First-principles data

With rev-vdW-DF2, we obtain for monoclinic SnGeSb4S3Te5 (Pm) an enthalpy of mixing ΔH_mix from the Pm end members Ge2Sb4S3Te5 and Sn2Sb4S3Te5 of 8.019 meV/atom.